DFT results

Within r²SCAN, a (001) thin film of Cu2Mg4Y3 (about 8 Å thick (on the ordered crystal's own axes), with Sc for the outermost Y) (remark: doubtful) is found to have a density of states within about 0.2 eV of the Fermi level of 0.704 states/eV per atom. Within rVV10, I_Te (site 1 of 5) in Hf3Se3Te5Zr [#156] (1 in 20) is found to have a density of states within about 0.4 eV of the Fermi level of 0.297 states/eV per atom. GeHg2P4Si [#82] was studied in GGA-PBEsol, where its energy of formation equals -0.04 eV per atom. Cr_Al (4-fold site) in rhombohedral Al4C3 (1 in 36) was studied in r²SCAN, where its substitution energy equals 2.29 eV. Within HSE, ClN2Sr2 [#15] is found to have a density of states within about 0.4 eV of the Fermi level of 0.163 states/eV per atom. Within rVV10, the (111) surface of Ba2H6Os [#225] (18.4 Å film) is found to have an electron affinity of 1.29 eV. Within r²SCAN, W_Cr in AuCrPd2 [#123] (1 in 8) is found to have a lattice constant a of 4.002 Å, a lattice constant c of 3.858 Å, a mean distance from the doped site to its 12 nearest neighbours of 2.757 Å and a change in volume per atom of 0.091 %. Cd_Ga in Au2GaSn2 [#36] (1 in 6) was studied in r²SCAN, where its lattice constant a equals 4.311 Å, its lattice constant b equals 13.12 Å, its lattice constant c equals 8.605 Å, its mean distance from the doped site to its 5 nearest neighbours equals 2.793 Å and its change in volume per atom equals 1.175 %.